DFT results

r²SCAN predicts that orthorhombic CrO₄VZn (space group Imma, orthorhombic) has a maximum altermagnetic splitting ΔE_max of 0.00 eV, an average AM spin splitting of 0.000 eV and an energy of the lowest non-altermagnetic order relative to the lowest altermagnetic order of -13.5 meV per magnetic atom.